Simulation summary

Cr2TiS4 in C2/m, -1% uniaxial strain along [001] by DFT-PBEsol => longest distance from S to its first shell of neighbours 2.454 Å, mean transverse strain 0.261 %
Al2SeS in R3m by r²SCAN+rVV10 => volume 23.3 Å³ per atom
LaYAl2O6 (lanthanum yttrium aluminum oxide) in P-3m1 by DFT-r2SCAN => volume 12.6 Å³ per atom
WReS2Te2 in P3m1 by rVV10 => density of states within about 0.2 eV of the Fermi level 0.521 states/eV per atom